Calculated properties

Calculations on K2AuF4 [C2/m] (started as C2/m) with r2SCAN meta-GGA (remark: doubtful) yield a DOS within ~0.4 eV of E_F of 0.337 states/eV per atom.
With r2SCAN+SOC, we obtain for Ta3Nb2VN6 [P3] (+1.2% biaxial strain in the (0001) plane) a DOS within ~0.4 eV of E_F of 0.141 states/eV per atom.
With DFT-LDA, we obtain for tetragonal Bi3In5 [I4/mcm] (uniaxial strain ε = -3% along [110]) a DOS within ~0.4 eV of E_F of 0.493 states/eV per atom and a uniaxial stress (tension positive) of -0.958 GPa.
Calculations on arsenopyrite-type CoSb2 (+2.4% [100] uniaxial strain, lateral dimensions fixed) with DFT-LDA yield a DOS within ~0.4 eV of E_F of 0.308 states/eV per atom.
With DFT (PBEsol), we obtain for hexagonal HfMo5N6 [P-6m2] a DOS within ~0.4 eV of E_F of 0.624 states/eV per atom.
With LAK, we obtain for monoclinic Ag10Cu2SbSn3 [Pm] a DOS within ~0.4 eV of E_F of 0.243 states/eV per atom.
With RPBE, we obtain for monoclinic La2Pd2SnZn [Pc] (biaxial ε_∥ = +1.2%, (100) plane) a DOS within ~0.4 eV of E_F of 0.674 states/eV per atom.
Calculations on tetragonal Al8LuMn4 [I4/mmm] (at a pressure of 4 GPa) with DFT (PBEsol) yield a DOS within ~0.4 eV of E_F of 0.633 states/eV per atom.
Experimentally, As (R-3m) has a Young's modulus of 75.8 GPa. Calculations on simple cubic As with PBE+D3 yield a DOS within ~0.4 eV of E_F of 0.431 states/eV per atom, a shear modulus (VRH average) of 41.91 GPa, a VRH-averaged elastic modulus E of 107.2 GPa, a C11 of 180.4 GPa, a C12 of 31.23 GPa and a C44 of 27.91 GPa.
Calculations on orthorhombic B2InP3 [Cmcm] with DFT (PBEsol) yield a DOS within ~0.4 eV of E_F of 0.255 states/eV per atom.
Calculations on monoclinic Mo2NbS8W [Cm] (at a pressure of 4.5 GPa) with PBE+D3(BJ) (remark: doubtful) yield a DOS within ~0.4 eV of E_F of 0.236 states/eV per atom.
With r2SCAN meta-GGA, we obtain for monoclinic Nb3O8W [P2/m] (biaxial ε_∥ = -1%, (001) plane) a DOS within ~0.4 eV of E_F of 0.400 states/eV per atom, an energy relative to the unstrained structure of 2.173 meV per atom and a mean in-plane normal stress in the tension-positive convention of -2.959 GPa.
Calculations on cubic Ag3AsO4 [P-43n] with rSCAN (remark: doubtful) yield a DOS within ~0.4 eV of E_F of 0.050 states/eV per atom.
With DFT (PBEsol), we obtain for spinel MnO4Ti2 (uniaxial strain ε = +1% along [001]) a DOS within ~0.4 eV of E_F of 0.519 states/eV per atom, a spin polarization near E_F of -34.26 %, a highest spin magnetic moment among all atomic sites of 4.079 Bohr magnetons, an energy relative to the unstrained structure of 0.306 meV per atom and a uniaxial stress (tension positive) of 1.055 GPa.
Calculations on trigonal C6Mo3NbW2 [P3m1] (uniaxial strain ε = +4.5% along [11-20]) with revTPSS yield a DOS within ~0.4 eV of E_F of 0.288 states/eV per atom.
With optB88-vdW, we obtain for orthorhombic BiPb11 [Pmm2] (uniaxial strain ε = -1.6% along [001]) (remark: doubtful) a DOS within ~0.4 eV of E_F of 0.523 states/eV per atom.